Compound; Space group; Theory; Remark; Result
chalcopyrite ZnSnN2; I-42d; DFT-r2SCAN; signs depend on the cell's orientation; "piezoelectric strain coefficient (d14) 4.5 pC/N; piezoelectric strain coefficient (d36) 5.2 pC/N"
CaP; P-6m2; DFT-r2SCAN; signs depend on the cell's orientation; piezoelectric strain coefficient (d22) -4.1 pC/N
LaO16V4Y3; C222; DFT-r2SCAN; signs depend on the cell's orientation; "piezoelectric strain coefficient (d14) 0.3 pC/N; piezoelectric strain coefficient (d25) -0.4 pC/N; piezoelectric strain coefficient (d36) -0.5 pC/N"
AgInMnTe3; Cm; r2SCAN+rVV10 and PBEsol+U; signs depend on the cell's orientation; "piezoelectric strain coefficient (d31) 2.1 pC/N; piezoelectric strain coefficient (d32) -2.2 pC/N; piezoelectric strain coefficient (d33) 0.4 pC/N; piezoelectric strain coefficient (d35) -0.5 pC/N"